HF attack on a SiF3-OGe(OH)3 cluster representing oxidized SiGe with Si–O bond rupture in aqueous medium (plus 3 explicit H2O, etchant conc. 1 M, proceeding associatively) was studied in ωB97M-V/SMD//B3LYP-D4 (remark: this method missed its lab check), where its G_rel of the reactant complex (RC) at 25 °C, with the infinitely separated reactants set to zero equals 16.4 kJ mol⁻¹, its Gibbs free energy change at 25 °C from the separated reactants to transition state 1 (Si-F bond-forming step) equals 32.6 kJ mol⁻¹, its ΔG(INT1, adduct) at 25 °C relative to separated reactants equals -7.8 kJ mol⁻¹, its free energy of the second transition state (Si–O bond formation and hydrogen transfer) with respect to the isolated reactants at 25 °C equals 12.9 kJ mol⁻¹, its Gibbs free energy change from the separated reactants to the second intermediate, an adduct, at 25 °C equals -2.9 kJ mol⁻¹ and its TS3 free energy referenced to the free reactants (H transfer, 25 °C) equals -2.0 kJ mol⁻¹.

CH3CHCHC* dissociation to CH2CHCHC* + H* at the (10-11) surface of ruthenium was studied in RPBE//rev-vdW-DF2, where its barrier height from the adsorbed reactant to the transition state equals 0.53 eV.